Simulation summary

- TiNb5Al2C4 (space group P3m1): DFT-PBEsol (remark: without LO-TO splitting) ω_max(Γ) 654 cm^-1
- MgZn3Te4 (space group P-4m2): DFT-HSE06 (remark: without LO-TO splitting) ω_max(Γ) 292 cm^-1
- Cd2Mg3STe4 (space group R3m): PET-MAD-S 1.6+D3(BJ) (machine-learned potential) (remark: without LO-TO splitting) ω_max(Γ) 304 cm^-1
- La2Co2SnSi (space group P4mm): DFT-r2SCAN (remark: without LO-TO splitting) ω_max(Γ) 281 cm^-1
- YSBr (space group Pmmn): rVV10 (remark: without LO-TO splitting) ω_max(Γ) 303 cm^-1
- WPt5 (space group P-62m), uniaxially strained by +3% along [1-100]: EAM (force field) (remark: without LO-TO splitting) ω_max(Γ) 148 cm^-1
- Ba2NF (space group R-3m), (0001) biaxial strain, ε∥ = +2.4%, ε⊥ = 0: DFT-r2SCAN (remark: without LO-TO splitting) ω_max(Γ) 367 cm^-1
- InSe (space group C2/m), +0.75% biaxial strain in the (100) plane: rVV10 (remark: doubtful: it relaxed to a cell whose proportions differ from the given one's by over 8%; without LO-TO splitting) ω_max(Γ) 201 cm^-1 [expt.: unstrained InSe (γ (3R), R3m): highest zone-centre phonon = 225 cm⁻¹ (single crystal, A1 nonpolar mode, Raman scattering)]
- VCo (space group Pm-3m): MACE-MPA-0 (machine-learned potential) (remark: without LO-TO splitting) ω_max(Γ) 173 cm^-1
- BaZrSb2O8 (space group P-3m1): DFT-PBEsol (remark: without LO-TO splitting) ω_max(Γ) 910 cm^-1
- Ba2TaMnO6 (space group Fm-3m): PET-OMat-S (machine-learned potential) (remark: not the ground state; without LO-TO splitting) ω_max(Γ) 769 cm^-1
- K2NaInI4 (space group P2/m): DFT-PBEsol (remark: without LO-TO splitting) ω_max(Γ) 132 cm^-1
- CsSnH2Br (space group Cm): DFT (LDA) (remark: without LO-TO splitting) ω_max(Γ) 1512 cm^-1
- LuAgSSe (space group R-3m), +1.5% (11-20) biaxial strain: DFT-r2SCAN (remark: without LO-TO splitting) ω_max(Γ) 302 cm^-1
- MgCuF4 (space group P21/c), on the lattice of MgAgF4: DFT-HSE06 (remark: without LO-TO splitting) ω_max(Γ) 476 cm^-1
- Al2Ga2SbAs3 (space group Pmm2): PET-OMat-S (machine-learned potential) (remark: without LO-TO splitting) ω_max(Γ) 360 cm^-1